Calculated properties

1. ordered Na₀.₅Li₂.₅P (space group P3m1): DFT (PBEsol) (remark: doubtful) hole conductivity effective mass (directional harmonic mean) 0.610 m_e
2. ordered Sc₀.₅In₀.₃₇₅Al₀.₁₂₅N (space group Pm): DFT (LDA) hole conductivity effective mass (directional harmonic mean) 0.476 m_e
3. SrLaGaO4 (space group I4mm): DFT (PBEsol) hole conductivity effective mass (directional harmonic mean) 2.261 m_e
4. MgSnS₂, nanosheet, uniaxially strained by +2% along a shortest lattice vector: DFT (PBE) (remark: doubtful) hole conductivity effective mass (directional harmonic mean) 1.434 m_e